Calculated properties

Ag2CLa8Ru in P-1 | r2SCAN | n(La 5d) per atom summed over filled states: 2.1 | normalized first moment of the occupied La 5d projected density of states about EF: -1.38 eV | n(La 4f) per atom summed over filled states: 0.1 | normalized first moment of the occupied La 4f projected density of states about EF: -1.37 eV | n(Ru 4d) per atom summed over filled states: 7.4 | normalized first moment of the occupied Ru 4d projected density of states about EF: -2.34 eV
Cr2Pd8V in C2/m | r2SCAN | n(V 3d) per atom summed over filled states: 3.6 | normalized first moment of the occupied V 3d projected density of states about EF: -1.96 eV | n(Cr 3d) per atom summed over filled states: 4.8 | normalized first moment of the occupied Cr 3d projected density of states about EF: -1.80 eV | n(Pd 4d) per atom summed over filled states: 9.3 | normalized first moment of the occupied Pd 4d projected density of states about EF: -2.96 eV
C5H8FNO2 in P2_12_12_1 | r²SCAN+rVV10 | n(C 2p) per atom summed over filled states: 2.6 | occupied C 2p band center relative to the valence band maximum: -5.06 eV | n(H 1s) per atom summed over filled states: 0.6 | occupied H 1s band center relative to the valence band maximum: -5.62 eV | n(O 2p) per atom summed over filled states: 4.7 | occupied O 2p band center relative to the valence band maximum: -2.37 eV
CCoSr in P2_1/c | r2SCAN | n(Co 3d) per atom summed over filled states: 7.9 | normalized first moment of the occupied Co 3d projected density of states about EF: -2.15 eV | n(C 2p) per atom summed over filled states: 3.6 | normalized first moment of the occupied C 2p projected density of states about EF: -3.78 eV
GdNiO3Rb in Cmcm | r²SCAN+U | n(Ni 3d) per atom summed over filled states: 8.2 | occupied Ni 3d band center relative to the valence band maximum: -3.58 eV | n(O 2p) per atom summed over filled states: 5.1 | occupied O 2p band center relative to the valence band maximum: -2.15 eV
Ag6BaSn2 in P4/mmm | r2SCAN | n(Ba 5p) per atom summed over filled states: 6.0 | normalized first moment of the occupied Ba 5p projected density of states about EF: -13.80 eV | n(Ag 4d) per atom summed over filled states: 9.9 | normalized first moment of the occupied Ag 4d projected density of states about EF: -4.81 eV | n(Sn 5s) per atom summed over filled states: 1.6 | normalized first moment of the occupied Sn 5s projected density of states about EF: -7.47 eV
WNBr3 in P-1 | r²SCAN+rVV10 | n(W 5d) per atom summed over filled states: 3.7 | occupied W 5d band center relative to the valence band maximum: -3.55 eV | n(N 2p) per atom summed over filled states: 3.8 | occupied N 2p band center relative to the valence band maximum: -3.40 eV | n(Br 4p) per atom summed over filled states: 5.2 | occupied Br 4p band center relative to the valence band maximum: -1.72 eV
B2Rh3Y in P6/mmm | r2SCAN | n(Y 4d) per atom summed over filled states: 1.9 | normalized first moment of the occupied Y 4d projected density of states about EF: -2.91 eV | n(Rh 4d) per atom summed over filled states: 8.2 | normalized first moment of the occupied Rh 4d projected density of states about EF: -3.32 eV | n(B 2p) per atom summed over filled states: 2.4 | normalized first moment of the occupied B 2p projected density of states about EF: -4.33 eV
Pb3Sc5 in P6_3/mcm | r2SCAN | n(Sc 3d) per atom summed over filled states: 1.8 | normalized first moment of the occupied Sc 3d projected density of states about EF: -1.46 eV | n(Pb 6s) per atom summed over filled states: 1.5 | normalized first moment of the occupied Pb 6s projected density of states about EF: -9.19 eV | n(Pb 6p) per atom summed over filled states: 3.4 | normalized first moment of the occupied Pb 6p projected density of states about EF: -2.46 eV
CdF6NiRb2 in Fm-3m | r²SCAN+U | n(F 2p) per atom summed over filled states: 5.8 | occupied F 2p band center relative to the valence band maximum: -2.62 eV
C9H5N3 in P2_1/c | r²SCAN+rVV10 | n(C 2p) per atom summed over filled states: 2.6 | occupied C 2p band center relative to the valence band maximum: -4.68 eV | n(H 1s) per atom summed over filled states: 0.7 | occupied H 1s band center relative to the valence band maximum: -5.38 eV | n(N 2p) per atom summed over filled states: 3.5 | occupied N 2p band center relative to the valence band maximum: -3.48 eV
Sr3AtO7 in Cm | r2SCAN | n(At 6p) per atom summed over filled states: 1.5 | occupied At 6p band center relative to the valence band maximum: -5.06 eV | n(O 2p) per atom summed over filled states: 5.0 | occupied O 2p band center relative to the valence band maximum: -1.63 eV
Ge4Ir3 in Pnma | r2SCAN | n(Ir 5d) per atom summed over filled states: 8.1 | normalized first moment of the occupied Ir 5d projected density of states about EF: -3.43 eV | n(Ge 4s) per atom summed over filled states: 1.4 | normalized first moment of the occupied Ge 4s projected density of states about EF: -9.66 eV | n(Ge 4p) per atom summed over filled states: 2.6 | normalized first moment of the occupied Ge 4p projected density of states about EF: -4.79 eV
Hf2NiSb in P2_1/m | r2SCAN | n(Hf 5d) per atom summed over filled states: 3.1 | normalized first moment of the occupied Hf 5d projected density of states about EF: -2.29 eV | n(Ni 3d) per atom summed over filled states: 8.8 | normalized first moment of the occupied Ni 3d projected density of states about EF: -2.47 eV | n(Sb 5s) per atom summed over filled states: 1.5 | normalized first moment of the occupied Sb 5s projected density of states about EF: -10.63 eV
Au5Ga2LaSn in P4/mmm | r2SCAN | n(Sn 5p) per atom summed over filled states: 2.9 | normalized first moment of the occupied Sn 5p projected density of states about EF: -3.67 eV
Cs2O12VW3 in R-3m | r²SCAN+U | n(Cs 5p) per atom summed over filled states: 6.0 | occupied Cs 5p band center relative to the valence band maximum: -7.94 eV | n(V 3d) per atom summed over filled states: 2.9 | occupied V 3d band center relative to the valence band maximum: -3.82 eV | n(W 5d) per atom summed over filled states: 3.0 | occupied W 5d band center relative to the valence band maximum: -5.86 eV
AcBr6CdNa in P-31c | r²SCAN+rVV10 | n(Cd 4d) per atom summed over filled states: 10 | occupied Cd 4d band center relative to the valence band maximum: -6.91 eV | n(Ac 6d) per atom summed over filled states: 1.6 | n(Ac 5f) per atom summed over filled states: 0.4 | occupied Ac 5f band center relative to the valence band maximum: -0.95 eV | n(Br 4p) per atom summed over filled states: 5.5
C11H10BrNO2 in P2_1 | r²SCAN+rVV10 | n(C 2p) per atom summed over filled states: 2.7 | occupied C 2p band center relative to the valence band maximum: -4.52 eV | n(H 1s) per atom summed over filled states: 0.7 | occupied H 1s band center relative to the valence band maximum: -4.97 eV | n(O 2p) per atom summed over filled states: 4.6 | occupied O 2p band center relative to the valence band maximum: -2.94 eV
O8Sr3Ta2 in C2/c | r2SCAN | n(Ta 5d) per atom summed over filled states: 2.4 | occupied Ta 5d band center relative to the valence band maximum: -3.33 eV | n(O 2p) per atom summed over filled states: 5.1 | occupied O 2p band center relative to the valence band maximum: -1.95 eV
Cs2MnTe2 in Ibam | r²SCAN+rVV10 | n(Te 5p) per atom summed over filled states: 5.2 | occupied Te 5p band center relative to the valence band maximum: -1.31 eV
NbPtTa2 in P4_2/mmc | r2SCAN | n(Ta 5d) per atom summed over filled states: 4.0 | normalized first moment of the occupied Ta 5d projected density of states about EF: -2.61 eV | n(Nb 4d) per atom summed over filled states: 4.3 | normalized first moment of the occupied Nb 4d projected density of states about EF: -2.52 eV | n(Pt 5d) per atom summed over filled states: 8.7 | normalized first moment of the occupied Pt 5d projected density of states about EF: -4.62 eV
CoNi2Rb2S4 in Fmmm | r2SCAN | n(S 3p) per atom summed over filled states: 4.8 | occupied S 3p band center relative to the valence band maximum: -4.19 eV
PdPtTeO6 in P-31c | r2SCAN | n(Te 5p) per atom summed over filled states: 1.3 | occupied Te 5p band center relative to the valence band maximum: -6.45 eV | n(O 2p) per atom summed over filled states: 4.9 | occupied O 2p band center relative to the valence band maximum: -3.87 eV
BaO8PtS2 in C2/m | r2SCAN | n(Ba 5p) per atom summed over filled states: 6.0 | occupied Ba 5p band center relative to the valence band maximum: -11.86 eV | n(Pt 5d) per atom summed over filled states: 8.4 | occupied Pt 5d band center relative to the valence band maximum: -1.35 eV | n(S 3p) per atom summed over filled states: 1.2 | occupied S 3p band center relative to the valence band maximum: -7.78 eV
Au2Cs2Na in C2/c | r2SCAN | n(Cs 5p) per atom summed over filled states: 6.0 | normalized first moment of the occupied Cs 5p projected density of states about EF: -10.56 eV | n(Au 5d) per atom summed over filled states: 9.9 | normalized first moment of the occupied Au 5d projected density of states about EF: -4.07 eV
K3MoO6Sr2 in C2/m | r²SCAN+U | n(K 3p) per atom summed over filled states: 5.9 | occupied K 3p band center relative to the valence band maximum: -14.13 eV | n(Mo 4d) per atom summed over filled states: 3.5 | occupied Mo 4d band center relative to the valence band maximum: -4.44 eV | n(O 2p) per atom summed over filled states: 5.2 | occupied O 2p band center relative to the valence band maximum: -2.95 eV
Hg3I3Sb in Pm | r²SCAN+rVV10 | n(Hg 5d) per atom summed over filled states: 9.9 | occupied Hg 5d band center relative to the valence band maximum: -6.64 eV | n(Sb 5s) per atom summed over filled states: 1.8 | occupied Sb 5s band center relative to the valence band maximum: -9.20 eV | n(Sb 5p) per atom summed over filled states: 3.8 | occupied Sb 5p band center relative to the valence band maximum: -2.39 eV
Ac2Cs5F12 in C2/m | r2SCAN | n(Cs 5p) per atom summed over filled states: 5.9 | normalized first moment of the occupied Cs 5p projected density of states about EF: -4.93 eV | n(Ac 6d) per atom summed over filled states: 0.9 | normalized first moment of the occupied Ac 6d projected density of states about EF: -1.64 eV | n(Ac 5f) per atom summed over filled states: 0.4 | normalized first moment of the occupied Ac 5f projected density of states about EF: -1.13 eV
Al2La3Si3 in Cmcm | r2SCAN | n(La 5d) per atom summed over filled states: 2.3 | normalized first moment of the occupied La 5d projected density of states about EF: -1.94 eV | n(La 4f) per atom summed over filled states: 0.1 | normalized first moment of the occupied La 4f projected density of states about EF: -1.60 eV | n(Al 3p) per atom summed over filled states: 2.1 | normalized first moment of the occupied Al 3p projected density of states about EF: -3.08 eV
bismuth arsenate in I4_1/a | r2SCAN | n(As 4p) per atom summed over filled states: 1.2 | occupied As 4p band center relative to the valence band maximum: -5.06 eV | n(O 2p) per atom summed over filled states: 5.0 | occupied O 2p band center relative to the valence band maximum: -2.78 eV
AsCaClZn in R-3m | r²SCAN+rVV10 | n(Cl 3p) per atom summed over filled states: 5.7 | occupied Cl 3p band center relative to the valence band maximum: -4.41 eV
Co9Hf2Sc in R-3m | r2SCAN | n(Sc 3d) per atom summed over filled states: 1.9 | normalized first moment of the occupied Sc 3d projected density of states about EF: -2.41 eV | n(Hf 5d) per atom summed over filled states: 3.2 | normalized first moment of the occupied Hf 5d projected density of states about EF: -2.84 eV | n(Co 3d) per atom summed over filled states: 7.8 | normalized first moment of the occupied Co 3d projected density of states about EF: -2.69 eV